Crystal	Space group	Functional	Result
cubic AlIn₃As₄	P4̄3m, #215	r2SCAN+rVV10	mean net atomic charge of In from Bader analysis 0.84 e; mean net atomic charge of Al from Bader analysis 2.05 e; mean net atomic charge of As from Bader analysis -1.14 e
orthorhombic Au₃PdBa₂	Pmm2, #25	r²SCAN	imaginary part of the interband dielectric function at 3 eV 9.7; imaginary part of the interband dielectric function at 5 eV 5.1